Q: What does r2SCAN give for orthorhombic strontium bismuth titanate?
A: The enthalpy of formation is -2.53 eV/atom.